Calculated properties

## Sc2CoCuSn2 (Pmc21)
GGA-PBEsol results
mean atomic volume: 18 Å³ per atom

## Ni5B2 (No. 15)
r²SCAN results
mean atomic volume: 9 Å³ per atom

## Gd3InO6 (No. 148)
r2SCAN+rVV10 results
mean atomic volume: 15 Å³ per atom

## K2AsS3 (No. 14)
r²SCAN results
mean atomic volume: 30 Å³ per atom